DFT results

Formula; Symmetry; System; Method; Remark; Result
SnGa4Sb2Se; I-42m, No. 121; (001) surface plane, top layer half a plane of Ga, then SnSe, from the bulk band edges; r2SCAN+rVV10; -; E_vac − E_CBM 4.2 eV
leiteite ZnAs2O4; -; point defect O_i, at the defect's most favorable μ limit; r2SCAN+rVV10 with HSE06 band edges; further charges may be stable; defect formation enthalpy with the Fermi energy at midgap 0.97 eV